First-principles data

transition-state theory on r2SCAN+rVV10 (no better than guessing on published processes) gives the initial uptake of pentakis(dimethylamido)tantalum after the inhibitor acetylacetone (enol) (100 Pa; a layer with a one-molecule gap in each cell wherever it stays) on bare Cu(111) versus methylated amorphous SiO2 (a model of SiOCH), with 2.8 Si-CH3 and 1.4 OH per nm² (precursor gas at 10 Pa) (remark: this method missed its lab check on sticking probabilities; first steps on ideal surfaces, not a film's selectivity; one patch of a glass that a learned potential made; the slab may have a lower form; this approach missed its lab check on selectivity; uptake on Cu(111) may be too high) a log10[uptake rate on Cu(111) / uptake rate on SiOCH] at 150 °C of -1.4, a log10[uptake rate on Cu(111) / uptake rate on SiOCH] at 250 °C of -2.2 and a log10[uptake rate on Cu(111) / uptake rate on SiOCH] at 350 °C of -2.7.